Ir in place of one Ti atom 4.2 Å below the Si-terminated C49-TiSi2(021) surface, axes a < c < b | rev-vdW-DF2 (remark: the real surface would probably be partly covered by its own adatoms) | height of Ir above the clean surface's top atoms: -4.39 Å | displacement of Ir from the lattice site: 0.34 Å | distance from Ir to the nearest Si: 2.49 Å | Bader charge of Ir: -1.32 e | largest displacement of a host atom: 0.22 Å
single Ir dopant replacing a host atom 0.7 Å under the Ru(101̄0) surface | rev-vdW-DF2 | height of Ir above the clean surface's top atoms: -0.65 Å | displacement of Ir from the lattice site: 0.04 Å | distance from Ir to the nearest Ru: 2.63 Å | Bader charge of Ir: -0.38 e | largest displacement of a host atom: 0.02 Å
Ir in place of one Si atom 0.5 Å below the Si-terminated tetragonal WSi2(112) surface | rev-vdW-DF2 | height of Ir above the clean surface's top atoms: -0.22 Å | displacement of Ir from the lattice site: 0.31 Å | distance from Ir to the nearest Si: 2.35 Å | distance from Ir to the nearest W: 2.73 Å | Bader charge of Ir: -1.18 e | largest displacement of a host atom: 0.40 Å